Simulation summary

NiAs-type TiS was studied in PBEsol+DMFT, where its highest long-lived on-site d-electron moment in the paramagnetic (PM) phase equals 0.158 μB, its largest instantaneous d-shell magnetic moment equals 1.611 μB and its quasiparticle mass renormalisation equals 1.238. Sc2MnIr2Sn (P-3m1) was studied in PBEsol+DMFT, where its highest long-lived on-site d-electron moment in the paramagnetic (PM) phase equals 3.516 μB and its largest instantaneous d-shell magnetic moment equals 3.655 μB.